Ru(0001) surface with a 1/4 ML p(2×2) oxygen adlayer in hcp hollow sites, surface Ru atom (bonded to O and 9 Ru, and to Zn of the adsorbate; 1.1 Å below the adsorbate-free surface's top heavy atom; one of 3 alike) beside reacted ZnMe2 (split into CH3Zn (on Ru) and CH3 (on Ru)), coverage 0.99 per nm²; r²SCAN+rVV10 (remark: other products may be lower); d(Ru–O): 2.01 Å; shortest Ru–Ru bond length: 2.57 Å; d<sub>max</sub>(Ru–Ru): 2.85 Å; substrate–adsorbate bond distance d(Ru–Zn): 2.68 Å